First-principles data

Within DFT-HSE06, Ag2 Al2 Ga1 (space group P3̄m1) is found to have a volume of 18.2 Å³/atom.
Al3 Ta1 Ti2 (space group Cmmm) was studied in N12, where its formation energy per atom equals -0.35 eV per atom.
Cd6 Se7 Zn1 (space group R3m) was studied in DFT-PBEsol, where its elastic tensor component C13 equals 37.81 GPa, its elastic tensor component C33 equals 88.09 GPa, its elastic tensor component C44 equals 14.19 GPa, its ν (Hill average) equals 0.360, its longitudinal wave velocity of the polycrystalline aggregate equals 3.652 km/s and its transverse wave speed cT in a polycrystalline solid equals 1.707 km/s.
C1 O1 Zr2 (space group R3̄m) (uniaxial strain ε = +1% along [0001]) was studied in r2SCAN+SOC, where its volume equals 12.7 Å³/atom.
Within WC, Al1 B1 Ga2 P4 (space group P3m1) is found to have a lowest zone-center optical phonon frequency (negative if imaginary) of 64.85 cm-1.
Within HSE06+D3, rhombohedral InSe (strained +2.25% in shear between [11̄00] and [112̄0]) is found to have a mean nearest-neighbour (NN) spacing of 2.634 Å, a d_min(In–first shell) of 2.634 Å and a maximum distance from In to its first-shell neighbors of 2.788 Å.
Within SOGGA11-X, SrAgO2 (space group C2/m) is found to have a calculated direct band gap of 3.432 eV.
Cd3 Mg2 Te5 (space group I4̄m2) was studied in OFR2, where its volume equals 33.6 Å³/atom.
Within DFT-HSE06, Hf3 Se1 Te5 (space group R3) (in the unit cell of Ti₃Te₅Se) is found to have a calculated band-gap energy of 0.00 eV.
Within GFN1-xTB (tight binding), HfIn3N4 (space group Pm-3m) (+1.6% biaxial strain in the (110) plane) is found to have a volume of 14.9 Å³/atom.
Within DFT-HSE06, RbNa2P (space group Fm-3m) is found to have a calculated direct band gap of 1.602 eV.
Sn2Pb3Si3 (space group Cmm2) (-1% biaxial strain in the (001) plane) was studied in PBEsol+D3(BJ), where its DOS within ~0.2 eV of EF equals 0.182 states/eV per atom.
Within PET-OMat-S (machine-learned potential), Ge3 Sn1 (space group Cm) is found to have a largest normal-mode wavenumber at the simulation cell's Brillouin-zone center of 259.8 cm-1.
C3 Ge2 Si3 Sn4 (space group P1) was studied in DFT-r2SCAN, where its average nearest-neighbor distance for tin atoms equals 2.270 Å.
Within TPSS, Au1 Hf1 Mo1 Zr1 (space group P4mm) (in the unit cell of HfZrMoRh) is found to have a DOS within ~0.2 eV of EF of 0.748 states/eV per atom and an average Fermi velocity of 4.273 10⁵ m/s.
Within DFT-HSE06, O6 Pb3 Sn1 (space group R3̄) (P = 1.5 GPa) is found to have a lowest zone-center optical phonon frequency (negative if imaginary) of 61.39 cm-1.